Calculated properties

Compound	System	Functional	Remark	Result
dissociation of adsorbed SiHBr3 into SiHBr2* and Br* on Si-terminated TaSi2(10-12)	-	harmonic transition-state theory on optB88-vdW//rev-vdW-DF2	the same calculation in rev-vdW-DF2 missed its lab check on barriers; a lower path, on which other bonds change too, may exist	decadic logarithm of the forward rate coefficient in s⁻¹ at 200 °C 8.3; decadic logarithm of the forward rate coefficient in s⁻¹ at 300 °C 9.0; decadic logarithm of the forward rate coefficient in s⁻¹ at 400 °C 9.5; log10 of the reverse rate constant in s⁻¹ at 300 °C, per site at unit coverages 0.1; base-10 logarithm of the reactive sticking coefficient at 300 °C -2.8
the reaction MoOF3* → MoF3* + O* on Mo(321)	-	harmonic transition-state theory on r²SCAN+rVV10//rev-vdW-DF2	the same calculation in rev-vdW-DF2 missed its lab check on barriers	decadic logarithm of the forward rate coefficient in s⁻¹ at 200 °C 6.0; decadic logarithm of the forward rate coefficient in s⁻¹ at 300 °C 7.3; decadic logarithm of the forward rate coefficient in s⁻¹ at 400 °C 8.2; log10 of the reverse rate constant in s⁻¹ at 300 °C, per site at unit coverages 4.6
Rh(CH2CHCH2)3(a) → Rh(CH2CHCH2)2(a) + CH2CHCH2(a) on hydrogen-precovered rhodium (111) at 12.7 H nm⁻²	periodic surface cell of 1.57 square nanometres	harmonic transition-state theory on rev-vdW-DF2	this method missed its lab check on clean surfaces' barriers; DFT didn't follow the whole path; may be too fast, as any rise to the separated fragments isn't counted	decadic logarithm of the forward rate coefficient in s⁻¹ at 200 °C 10.2; decadic logarithm of the forward rate coefficient in s⁻¹ at 300 °C 10.6; decadic logarithm of the forward rate coefficient in s⁻¹ at 400 °C 10.9
the reaction CH3CH2OH* → CH2CH2OH* + H* on Ir(111) precovered with 11.6 F per nm²	1.03 nm² cell	harmonic transition-state theory on r²SCAN+rVV10//rev-vdW-DF2	the same calculation in rev-vdW-DF2 missed its lab check on clean surfaces' barriers	decadic logarithm of the forward rate coefficient in s⁻¹ at 200 °C 8.6; decadic logarithm of the forward rate coefficient in s⁻¹ at 300 °C 9.3; decadic logarithm of the forward rate coefficient in s⁻¹ at 400 °C 9.7; log10 of the reverse rate constant in s⁻¹ at 300 °C, per site at unit coverages 7.6
elementary step CH3CH* → CH2CH* + H* over the silicon-terminated (021) facet of C49-phase TiSi2 (axis convention a < c < b)	-	harmonic transition-state theory on RPBE//rev-vdW-DF2	-	decadic logarithm of the forward rate coefficient in s⁻¹ at 200 °C 5.6; decadic logarithm of the forward rate coefficient in s⁻¹ at 300 °C 6.8; decadic logarithm of the forward rate coefficient in s⁻¹ at 400 °C 7.6; log10 of the reverse rate constant in s⁻¹ at 300 °C, per site at unit coverages 6.3
reaction Ru(dmpd)2* + H* → Ru(dmpd)* + Hdmpd* on Ru(0001) precovered with 5.0 H per nm²	1.59 nm² cell, Hdmpd: 2,4-dimethyl-1,3-pentadiene, dmpd: 2,4-dimethylpentadienyl	harmonic transition-state theory on rev-vdW-DF2	this method missed its lab check on clean surfaces' barriers; the search may have missed a lower arrangement of the layer; the barrier may be too low, as DFT didn't follow the whole path; DFT didn't follow the whole path; may be too fast, as any rise to the separated fragments isn't counted	200 °C forward rate constant per site at unit coverages, log10(k/s⁻¹) 5.2; 300 °C forward rate constant per site at unit coverages, log10(k/s⁻¹) 6.6; 400 °C forward rate constant per site at unit coverages, log10(k/s⁻¹) 7.7
surface reaction AlH(CH3)_ads → AlH_ads + CH3_ads at the Al-terminated (001) surface of θ-CuAl2	-	harmonic transition-state theory on rev-vdW-DF2	this method missed its lab check on barriers	decadic logarithm of the forward rate coefficient in s⁻¹ at 200 °C 7.5; decadic logarithm of the forward rate coefficient in s⁻¹ at 300 °C 8.3; decadic logarithm of the forward rate coefficient in s⁻¹ at 400 °C 8.8; log10 of the reverse rate constant in s⁻¹ at 300 °C, per site at unit coverages 9.1
scission of surface-bound COOH into surface-bound CO and OH on the Ni/Si termination of NiSi(111)	-	harmonic transition-state theory on r²SCAN+rVV10//rev-vdW-DF2	the same calculation in rev-vdW-DF2 missed its lab check on barriers	decadic logarithm of the forward rate coefficient in s⁻¹ at 200 °C 6.6; decadic logarithm of the forward rate coefficient in s⁻¹ at 300 °C 7.8; decadic logarithm of the forward rate coefficient in s⁻¹ at 400 °C 8.7; log10 of the reverse rate constant in s⁻¹ at 300 °C, per site at unit coverages -0.3
TiI4(ads) → TiI3(ads) + I(ads) on Al-terminated γ-TiAl(110)	-	harmonic transition-state theory on r²SCAN+rVV10//rev-vdW-DF2	the same calculation in rev-vdW-DF2 missed its lab check on barriers; the energy of spin polarization is rev-vdW-DF2's; an adsorbed state has a lower form, perhaps behind a barrier; DFT didn't follow the whole path; the slab's lower magnetic state isn't used	decadic logarithm of the forward rate coefficient in s⁻¹ at 200 °C 10.7; decadic logarithm of the forward rate coefficient in s⁻¹ at 300 °C 10.9; decadic logarithm of the forward rate coefficient in s⁻¹ at 400 °C 11.1
reaction Ni(EtCp)2* → Ni(cyclo[C(CHCH3)CHCHCHCH])(EtCp)* + H* on Al/Ni-terminated NiAl(110)	-	harmonic transition-state theory on optB88-vdW//rev-vdW-DF2	the same calculation in rev-vdW-DF2 missed its lab check on barriers	decadic logarithm of the forward rate coefficient in s⁻¹ at 200 °C 3.9; decadic logarithm of the forward rate coefficient in s⁻¹ at 300 °C 5.4; decadic logarithm of the forward rate coefficient in s⁻¹ at 400 °C 6.4; log10 of the reverse rate constant in s⁻¹ at 300 °C, per site at unit coverages 4.3; base-10 logarithm of the reactive sticking coefficient at 300 °C -4.0
decomposition Rh(CH2CHCH2)* → Rh(CH2CHCH)* + H* over MnP-structured RhSi (011), Si termination, axes b < a < c	-	harmonic transition-state theory on optB88-vdW//rev-vdW-DF2	the same calculation in rev-vdW-DF2 missed its lab check on barriers; the barrier may be too low, as DFT didn't follow the whole path	decadic logarithm of the forward rate coefficient in s⁻¹ at 200 °C 0.8; decadic logarithm of the forward rate coefficient in s⁻¹ at 300 °C 2.9; decadic logarithm of the forward rate coefficient in s⁻¹ at 400 °C 4.3; log10 of the reverse rate constant in s⁻¹ at 300 °C, per site at unit coverages 8.2
CHCHCHCHC* → CHCHCHC* + CH* step on ruthenium/silicon-terminated CsCl-type RuSi(110)	-	harmonic transition-state theory on rev-vdW-DF2	this method missed its lab check on barriers; the surface itself rearranges	decadic logarithm of the forward rate coefficient in s⁻¹ at 200 °C 1.1; decadic logarithm of the forward rate coefficient in s⁻¹ at 300 °C 3.1; decadic logarithm of the forward rate coefficient in s⁻¹ at 400 °C 4.6
elementary step BH2F* + * → BHF* + H* on W(110)	-	harmonic transition-state theory on optB88-vdW//rev-vdW-DF2	the same calculation in rev-vdW-DF2 missed its lab check on barriers	decadic logarithm of the forward rate coefficient in s⁻¹ at 200 °C 12.7; decadic logarithm of the forward rate coefficient in s⁻¹ at 300 °C 12.8; decadic logarithm of the forward rate coefficient in s⁻¹ at 400 °C 12.9; log10 of the reverse rate constant in s⁻¹ at 300 °C, per site at unit coverages 8.9; base-10 logarithm of the reactive sticking coefficient at 300 °C 0.0
elementary step CH3CH2O* + * → CH3CHO* + H* on Cu(111)	-	harmonic transition-state theory on r²SCAN+rVV10//rev-vdW-DF2	the same calculation in rev-vdW-DF2 missed its lab check on barriers	decadic logarithm of the forward rate coefficient in s⁻¹ at 200 °C 2.3; decadic logarithm of the forward rate coefficient in s⁻¹ at 300 °C 4.3; decadic logarithm of the forward rate coefficient in s⁻¹ at 400 °C 5.7; log10 of the reverse rate constant in s⁻¹ at 300 °C, per site at unit coverages 8.4
AlCl* + H* → Al* + HCl* on Al/Co-terminated CoAl(110)	-	harmonic transition-state theory on r²SCAN+rVV10//rev-vdW-DF2	the same calculation in rev-vdW-DF2 missed its lab check on barriers; no saddle was found on the path; the slab's lower magnetic state isn't used	200 °C forward rate constant per site at unit coverages, log10(k/s⁻¹) -16.2; 300 °C forward rate constant per site at unit coverages, log10(k/s⁻¹) -10.8; 400 °C forward rate constant per site at unit coverages, log10(k/s⁻¹) -7.0
reaction CH* → C* + H* on Si-terminated CoSi2(111)	-	harmonic transition-state theory on optB88-vdW//rev-vdW-DF2	the same calculation in rev-vdW-DF2 missed its lab check on barriers; the surface itself rearranges	decadic logarithm of the forward rate coefficient in s⁻¹ at 200 °C 1.2; decadic logarithm of the forward rate coefficient in s⁻¹ at 300 °C 3.3; decadic logarithm of the forward rate coefficient in s⁻¹ at 400 °C 4.9; log10 of the reverse rate constant in s⁻¹ at 300 °C, per site at unit coverages 7.3
reaction Mo(N(CH3)2)2N* → Mo(N(CH3)2)N* + N(CH3)2* on Mo/N-terminated β-Mo2N(001)	-	harmonic transition-state theory on optB88-vdW//rev-vdW-DF2	the same calculation in rev-vdW-DF2 missed its lab check on barriers	decadic logarithm of the forward rate coefficient in s⁻¹ at 200 °C -2.1; decadic logarithm of the forward rate coefficient in s⁻¹ at 300 °C 0.7; decadic logarithm of the forward rate coefficient in s⁻¹ at 400 °C 2.6; log10 of the reverse rate constant in s⁻¹ at 300 °C, per site at unit coverages 5.9
NH3* + F* → NH2* + HF* on Al-terminated RuAl(100)	-	harmonic transition-state theory on rev-vdW-DF2	this method missed its lab check on barriers; a lower minimum lies just before the saddle	200 °C forward rate constant per site at unit coverages, log10(k/s⁻¹) -5.4; 300 °C forward rate constant per site at unit coverages, log10(k/s⁻¹) -2.3; 400 °C forward rate constant per site at unit coverages, log10(k/s⁻¹) -0.1
elementary step SiClCH3* + * → SiCH3* + Cl* on tetragonal MoSi2(112) with Si termination	-	harmonic transition-state theory on r²SCAN+rVV10//rev-vdW-DF2	the same calculation in rev-vdW-DF2 missed its lab check on barriers	decadic logarithm of the forward rate coefficient in s⁻¹ at 200 °C 8.5; decadic logarithm of the forward rate coefficient in s⁻¹ at 300 °C 9.2; decadic logarithm of the forward rate coefficient in s⁻¹ at 400 °C 9.7
elementary step CH3C(CH)(CH3)NH2* + * → CH3C(C)(CH3)NH2* + H* on Co(0001)	-	harmonic transition-state theory on optB88-vdW//rev-vdW-DF2	the same calculation in rev-vdW-DF2 missed its lab check on barriers	decadic logarithm of the forward rate coefficient in s⁻¹ at 200 °C 10.8; decadic logarithm of the forward rate coefficient in s⁻¹ at 300 °C 11.2; decadic logarithm of the forward rate coefficient in s⁻¹ at 400 °C 11.5; log10 of the reverse rate constant in s⁻¹ at 300 °C, per site at unit coverages 8.6
the reaction SiI2OCH(CH2N(CH3)2)(CH3)* → dmap* + SiI2* on Ni-terminated δ-Ni2Si(100) (axes b < a < c)	dmap: 1-dimethylamino-2-propoxide	harmonic transition-state theory on rev-vdW-DF2	this method missed its lab check on barriers; a lower path, on which other bonds change too, may exist	decadic logarithm of the forward rate coefficient in s⁻¹ at 200 °C -0.6; decadic logarithm of the forward rate coefficient in s⁻¹ at 300 °C 1.7; decadic logarithm of the forward rate coefficient in s⁻¹ at 400 °C 3.3
CH3CH(CH3)NC + O → CH3CH(CH2)NC + OH reaction with all species adsorbed on Ni(111)	-	harmonic transition-state theory on rev-vdW-DF2	this method missed its lab check on barriers	200 °C forward rate constant per site at unit coverages, log10(k/s⁻¹) -2.8; 300 °C forward rate constant per site at unit coverages, log10(k/s⁻¹) -0.2; 400 °C forward rate constant per site at unit coverages, log10(k/s⁻¹) 1.6; log10 of the reverse rate constant in s⁻¹ at 300 °C, per site at unit coverages 5.2
dissociation of adsorbed CH3C(CH3)NCCH2 into CH3C(CH2)NCCH2* and H* on Si-terminated NiSi2(111)	-	harmonic transition-state theory on rev-vdW-DF2	this method missed its lab check on barriers	decadic logarithm of the forward rate coefficient in s⁻¹ at 200 °C 5.0; decadic logarithm of the forward rate coefficient in s⁻¹ at 300 °C 6.2; decadic logarithm of the forward rate coefficient in s⁻¹ at 400 °C 7.1; log10 of the reverse rate constant in s⁻¹ at 300 °C, per site at unit coverages 7.0
*Al(CH3)2Cl2 + *Ir(CO)3 → *Ir(CH3)(CO)3 + *Al(CH3)Cl2 on the mixed Al/Ir-terminated IrAl(110) surface	-	harmonic transition-state theory on rev-vdW-DF2	this method missed its lab check on barriers; further bonds break past the saddle	200 °C forward rate constant per site at unit coverages, log10(k/s⁻¹) -0.2; 300 °C forward rate constant per site at unit coverages, log10(k/s⁻¹) 2.2; 400 °C forward rate constant per site at unit coverages, log10(k/s⁻¹) 4.0; log10 of the reverse rate constant in s⁻¹ at 300 °C, per site at unit coverages -4.0